First-principles data

Compound; Symmetry; Case; Functional; Remark; Result
TaRhNiCu; I4̄m2; (100) surface, 7.6 Å slab; r2SCAN meta-GGA; -; density of states within about 0.2 eV of the Fermi level 0.812 states/eV per atom
Zr₂PdGa; P4/mmm; -; HSE06 hybrid DFT; -; calculated band gap 0.00 eV
Pd₅SnTe₂; Fmmm; -; DFT-LDA; -; density of states within about 0.4 eV of the Fermi level 0.426 states/eV per atom
Cs₂PtH₄; P4₂/mnm; (100) surface, 9.1 Å slab; vdW-DF3-opt1; -; electron affinity 1.57 eV
La₆IrTe₂; P31m; neutral lanthanum self-interstitial (Laᵢ), supercell size: 27 atoms, reference: pure elements; PET-OMat-S (machine-learned potential); -; formation energy 2.18 eV
SrCa3Cu4; P3m1; (11-20) surface, 4.2 Å film; r2SCAN meta-GGA; -; surface energy 0.77 J/m²
MgTaPt₂; P4/mmm; -; MACE-MPA-0 (machine-learned potential); -; formation energy -0.77 eV per atom
Y₄SeS₂; R3̄m; (112̄0) surface, 5.8 Å slab; r2SCAN meta-GGA; -; work function 2.73 eV
PtZn₃; I4/mmm; (100) surface, 7.6 Å slab; r2SCAN meta-GGA; -; work function 4.31 eV
Fr₂RuF₆; P3̄m1; neutral francium vacancy (VFr), calculated in a cell of 27 atoms; DFT (PBEsol); doubtful: the cell isn't fully relaxed; "density of states within about 0.4 eV of the Fermi level 0.478 states/eV per atom; spin polarisation near the Fermi level -99.95 %; net spin moment of the cell 7 μB; largest spin moment on one atom 1.415 μB"
ZrIr; Cmcm; (001) surface, 6.5 Å slab; HSE06 hybrid DFT; -; work function 4.28 eV
HfBiTe; R3̄m; -; mBEEF; doubtful: it includes the strain energy of another functional's geometry; formation energy -0.42 eV per atom